DFT results

formula  case  theory  remark  result
6-cation-layer rutile (P42/mnm) TiO2(101) slab in vacuum  in-plane lattice relaxed, with areas as cut, bare  one-shot HSE06 on r2SCAN+rVV10 orbitals and geometries  not checked against measurements; one-shot gaps come out too wide in this compound; the k-mesh can miss a band edge  electron affinity (mean of both faces) 3.67 eV; calculated band gap (counting any surface states) 4.00 eV
Pbcn HfO2 (111) slab in vacuum (3 cation layers)  indexed on a 4.9 × 5.7 × 5.2 Å cell, bare  r2SCAN+rVV10  not checked against measurements; it may have no barrier to the lower form; only metastable; the k-mesh can miss a band edge  electron affinity (from the bulk band edge, mean of both faces) 2.46 eV
a free-standing (011) film of 8 cation layers cut from polar orthorhombic (Pca21) ZrO2  polar axis c, with 5 H2O taken up on each face per 38 Å² cell  one-shot HSE06 on r2SCAN+rVV10 orbitals and geometries  not checked against measurements; some molecules are loosely bound and turn easily; sensitive to the arrangement of H; the k-mesh can miss a band edge  electron affinity (from the bulk band edge, polarization's positive face) 0.38 eV; electron affinity (from the bulk band edge, polarization's negative face) 2.45 eV
unsupported 5-cation-layer Hf0.5Zr0.5O2 (111) slab cleaved from the monoclinic P21/c phase  Hf and Zr in alternate planes, with 1 × (O replaced by 2 F) on each face per 49 Å² cell  r2SCAN+rVV10  not checked against measurements; the k-mesh can miss a band edge  electron affinity (from the bulk band edge, face with the higher vacuum level) 3.71 eV; electron affinity (from the bulk band edge, face with the lower vacuum level) 3.69 eV